crystal	symmetry	functional	remark	result
PuNi₃	#221	AM05	doubtful	net magnetic moment μ 1.08 μB/atom
AsCl₃	#148	MACE-MPA-0+D3(BJ) (machine-learned potential)	-	cell volume per atom 33.1 Å^3/atom
ZrPdSi	Pnma	HSE06 hybrid DFT	-	cell volume per atom 16.3 Å^3/atom
TaRuCoNi	#47	DFT (PBEsol)	-	lowest zone-center optical phonon frequency (negative if imaginary) 145.5 cm^-1
Mg4In3Cd	P4/mmm	MS1	-	calculated band gap 0.00 eV
La₄Ni₃PdO₁₀	#2	r2SCAN meta-GGA	-	net magnetic moment μ 0.22 μB/atom
Nb₂TaVGe₂	#71	r2SCAN+SOC	-	DOS within ~0.2 eV of EF 0.573 states/eV per atom
C₅H₄N₂Se₂	#11	vdW-DF3-opt2	-	formation energy per atom 0.12 eV per atom